Calculated properties

N hopping along Si¹⁺-Si³⁺-O at a Si(111)/SiO2 interface, model A (entry 29: Si-Si 2.34 Å, Si-O-Si 136°) at -1.2% strain was studied in PET-MAD (a learned potential), where its formation energy with respect to the atom in crystalline silicon equals -1.35 eV and its reaction energy ΔE for the diffusion step equals 4.47 eV.
Sb for Ge in plane 4 (site 3, with 1 Ge and 3 Si as neighbours) at a contact of amorphous Ti0.50(Si,Ge)0.50 on Si0.5Ge0.5, sample 8 was studied in r²SCAN (VASP, relaxed, spin orbit: False), where its segregation energy E_seg from the bulk equals -0.459 eV, its change in electron barrier height (ΔΦB,n) equals -0.739 eV and its volume expansion caused by the dopant equals 6.93 Å3.
Ge migration along O–Si⁴⁺–O at the Si(110)/SiO2 interface (model A, site 4, Si–O–Si angles 128° and 177°) was studied in PET-MAD (a learned potential), where its formation energy with respect to the atom in crystalline silicon equals 4.06 eV and its reaction energy ΔE for the diffusion step equals 0.0615 eV.
Within HSE06 with spin–orbit coupling, the B-on-Si defect in atomic layer 3 (site 1, next to 4 Si atoms) of the Si/amorphous Ti0.50Si0.50 junction, sample 21 is found to have a segregation energy E_seg from the bulk of -0.759 eV and a change in electron barrier height (ΔΦB,n) of 0.646 eV.
the As-on-Si defect in atomic layer 5 (site 1, next to 4 Si atoms) of the Si/amorphous Mo0.33Si0.67 junction, sample 1 was studied in PET-MAD (a learned potential, unrelaxed), where its segregation energy E_seg from the bulk equals 0.0324 eV.
the SiFI + H3Si–OH insertion reaction was studied in OrbMol (a learned potential, on PBE0 structures), where its binding energy (BE) of the intermediate complex equals 50.86 kJ mol⁻¹ and its activation barrier for insertion equals 21.47 kJ mol⁻¹.
Within OrbMol (a learned potential, on PBE0 structures), the Sn(OH)2 + H3Sn–NH2 insertion reaction is found to have a binding energy (BE) of the intermediate complex of 96.25 kJ mol⁻¹, an activation barrier for insertion of 64.48 kJ mol⁻¹ and an energy of reaction of 35.99 kJ mol⁻¹.
the O-segregated Σ5(310) boundary in Mo (interstitial position 3) was studied in PET-MAD (a learned potential), where its average segregation energy per defect equals -2.42 eV, its grain boundary energy equals -0.821 J/m^2 and its GB expansion eGB equals 0.571 Å.
Sb for Si in plane 3 (site 2, with 4 Si as neighbours) at a contact of amorphous Ti0.62Si0.38 on Si, sample 2 was studied in a tunnelling model on HSE06 with spin–orbit coupling, where its log10 of the specific contact resistance in Ω cm² equals -9.32.
O_ads on Ni(111) covered with one monolayer of Co (strain = +3.6%) was studied in the mean of r²SCAN and BEEF-vdW, where its O chemisorption energy at 1/4 ML equals -2.85 eV, its oxygen adsorption energy for the coverage step from 1/4 to 1/2 ML equals -1.91 eV, its oxygen adsorption energy for the coverage step from 1/2 to 1 ML equals -1.37 eV, its ΔΦ at 1/4 ML equals 0.49 eV, its out-of-plane O vibration frequency at 1/4 monolayer equals 452 cm-1 and its energy of interchanging the first and second layers of the O-covered surface equals 0.049 eV/atom.
O/Hf/Zr/Hf(0001) at +2% strain was studied in PET-MAD (a learned potential), where its O chemisorption energy at 1/4 ML equals -7.45 eV, its oxygen adsorption energy for the coverage step from 1/4 to 1/2 ML equals -7.00 eV, its oxygen adsorption energy for the coverage step from 1/2 to 1 ML equals -6.54 eV and its out-of-plane O vibration frequency at 1/4 monolayer equals 450 cm-1.
a Σ = 11 (113) CSL boundary in tungsten with one B atom in each of voids 1 and 2 was studied in PET-MAD (a learned potential), where its average segregation energy per defect equals -2.88 eV, its grain boundary energy equals -0.482 J/m^2 and its GB expansion eGB equals 0.496 Å.